When KMn₃NbO₉ (Pmn2₁, no. 31) is calculated with PBE+U, the net magnetic moment is 0.64 μB/atom.
We ran LDA on ordered SnS₀.₅Se₀.₅ (Pmm2, no. 25) (remark: doubtful: the gap is so narrow that the bands may be crossed or inverted) and found that its theoretical smallest direct gap is 0.155 eV.
When AgMnF4 (P-43m) is calculated with MACE-MPA-0 (machine-learned potential), the highest zone-centre vibration of the computed cell is 462.6 cm⁻¹.
When GaCdInO4 (R3m) (at 7.5 GPa) is calculated with HSE06, the theoretical smallest direct gap is 2.412 eV.
When SnSiO4 (P21) (+4.5% uniaxial strain along [010], other dimensions held) is calculated with PBE, the theoretical smallest direct gap is 2.574 eV.
We ran PBEsol on Mg₃FeF₈ (Cmmm, no. 65) (+3.6% shear strain between [010] and [100]) and found that its mean distance to the nearest neighbour is 1.994 Å, its shortest distance from F to its first shell of neighbours is 1.980 Å and its longest distance from F to its first shell of neighbours is 2.093 Å.
We ran PBEsol on TiIn (P4/mmm, no. 123) (+1.5% uniaxial strain along [100]) and found that its volume is 18.4 Å³/atom.
We ran PBE+D3(BJ) on SnPtS₄ (P-3m1, no. 164) and found that its static dielectric constant is 16.6.